First-principles data

AlInGa2Zn2O8 (C2/m, No. 12) was studied in GGA-PBEsol, where its calculated density equals 5.960 g/cm^3, its nearest-neighbor distance averaged over all atoms equals 1.971 Å, its lattice constant a equals 10.21 Å, its lattice constant b equals 5.928 Å, its c equals 6.029 Å and its conventional unit cell angle β equals 124.4 deg.
Within GGA-PBE, a Pb-for-Al substitution in In2AlSb3 (P3m1, No. 156) (1 out of 4) is found to have a ΔE_sub of 0.7 eV.